First-principles data

bromellite (beryllium oxide), oxygen vacancy (V_O), charge state +2 | r2SCAN meta-GGA | Be Bader charge averaged over 3 atoms located 2.1 Å from the center of the defect 1.70 e | Bader partial charge q on one beryllium atom lying 2.3 Å from the defect center 1.71 e | O Bader charge averaged over 12 atoms located 2.7 Å from the center of the defect -1.72 e